We ran GGA-PBEsol on polar orthorhombic (Pca21) ZrO2 with Sc on 18.8% of the cation sites and compensating vacancies on 4.69% of the O sites (stress-free, one quasi-random Zr26Sc6O61 cell, single domain, axis 1 the long one and 3 along the polarization as counted from fluorite) (remark: not checked against measurements; a more distorted form of the stress-free polar phase is lower) and found that its elastic constant C44 is 46 GPa, its elastic constant C55 is 57 GPa and its elastic constant C66 is 76 GPa.